Compound & Space group & System & Theory & Remark & Result \\
\hline
Ca₃Rh₈B₆ & Fmmm, #69 & r2SCAN-relaxed structure, a < b < c & r2SCAN + spin-orbit coupling & - & a-axis ρ₀λ figure of merit in the constant-mean-free-path approximation 19.8 ×10⁻¹⁶ Ω m²; ρ₀λ product along b (constant mean free path approximation) 25.0 ×10⁻¹⁶ Ω m²; ρλ along the c axis at constant λ 20.6 ×10⁻¹⁶ Ω m²; ρλ product (constant mean free path, from the direction-averaged conductivity) 21.6 ×10⁻¹⁶ Ω m² \\
Te-doped tetragonal Hf₀.₅Zr₀.₅O₂ (P42/nmc) with 3.12% of the cation sites substituted & - & cell and ions relaxed to zero stress, single Zr₁₆Hf₁₅TeO₆₄ SQS cell & LDA & not checked against measurements & average ion-clamped dielectric constant ε∞ 5.54 \\